an O vacancy with added 2 H near the interface of amorphous HfO2 on amorphous SiO2 (model 2), 1.0 Å into the amorphous HfO2 from interface 1
functional: HISS
remark: one site in one model; a metastable level in HSE06; the same calculation in HSE06 missed its lab check
+2/+1 trap level above the valence band edge of amorphous HfO2: 5.36 eV
+1/0 trap level above the valence band edge of amorphous HfO2: 2.32 eV